## FeTlAlH6 (C2/m), (110) surface, no spin
r²SCAN+rVV10 results
E_vac − E_VBM: 4.3 eV

## BeCo₂N₂ (Pm), (010) surface
DFT-r2SCAN results
E_vac − E_VBM: 4.7 eV

## Mg₃N₂ (Pbcn), (100) surface
DFT-r2SCAN results
E_vac − E_VBM: 4.4 eV

## AlVS4 (I222), (100) surface
r²SCAN+rVV10 results
E_vac − E_VBM: 6.5 eV